DFT results

Mo2YCaO8 [I-4] / HSE06 / computed direct band gap: 1.62 eV
ZrNa2PoO6 [R-3] / HSE06 / computed direct band gap: 2.89 eV / computed band gap in the presence of spin-orbit coupling: 2.69 eV / computed smallest direct gap including spin–orbit coupling (SOC): 2.93 eV
Sc12Fe6Al [Im-3] / r2SCAN / mean Bader effective charge Q_B of Sc: 1.19 e / mean Bader effective charge Q_B of Fe: -1.89 e / mean Bader effective charge Q_B of Al: -2.93 e
C14H13N2O6V [P-1] / r2SCAN with spin–orbit coupling / spin-orbit-induced spin splitting in the valence band: 0.00 meV / valence-band spin-splitting coefficient α: 0.00 eV Å / spin-orbit-induced spin splitting in the conduction band: 0.00 meV / linear spin-splitting coefficient of the conduction band: 0.00 eV Å
VMg3N3 [Cmcm] / r2SCAN / conduction-band effective mass along c: 0.094 m_0 / electron mass parallel to the a-axis: 1.0 m_0 / electron effective mass along the b axis: 2.2 m_0
Eu2O2Br [C2/m] / r2SCAN / 44 component of the elastic stiffness tensor in Voigt notation: 24.3 GPa / 55 component of the elastic stiffness tensor in Voigt notation: 22.4 GPa / 66 component of the elastic stiffness tensor in Voigt notation: 25.3 GPa / 15 component of the elastic stiffness tensor in Voigt notation: 12.6 GPa / 25 component of the elastic stiffness tensor in Voigt notation: 2.1 GPa / 35 component of the elastic stiffness tensor in Voigt notation: -4.5 GPa
ScCuEuTe3 [Cmcm] / r2SCAN+rVV10 / volume per atom: 26.8 Å3/atom
AuPt2PdMg4 [R-3m] / r2SCAN / worst-axis ρ_0λ: 10.1 ×10⁻¹⁶ Ω m²
Mg5SnBr12 [C2/m] / r2SCAN+rVV10 / d_NN(Mg–Br): 2.67 Å / d_NN(Sn–Br): 2.94 Å
Sc3CuAl3Sn2 [P-62m] / r2SCAN / absorption cross section per unit volume of a small sphere in water from 400 to 700 nm: 13 μm²/μm³ / absorption cross section per unit volume of a small sphere in water from 700 to 1350 nm: 4.3 μm²/μm³
SnCs2F4 [Cmcm] / r2SCAN shifted to the HSE06 gap / long-wavelength limit of the optical refractive index n_∞: 1.66 / ε_inf: 2.74 / refractive index at 589 nm: 1.78 / optical anisotropy Δn in the long-wavelength limit: 0.255 / optical birefringence at 589 nm: 0.527 / direct optical absorption onset E_onset at 1 μm⁻¹: 2.74 eV
RhNi2MgB [P4/mmm] / r2SCAN / imaginary dielectric function ε_2 (interband only) at 3 eV: 8.3 / imaginary dielectric function ε_2 (interband only) at 5 eV: 5.1